Calculated properties

Task: estimate the r²SCAN result for O-site C in alpha-quartz silica in P3<sub>2</sub>21, no. 154 (in the q = +2 charge state) (remark: such values missed their lab check).
Answer: initial-state O 1s binding-energy shift from the perfect crystal (one atom 3.5 Å from the defect's centre) 2.01 eV and initial-state O 1s binding-energy shift from the perfect crystal (mean over 2 atoms 3.8 Å from the defect's centre) 1.75 eV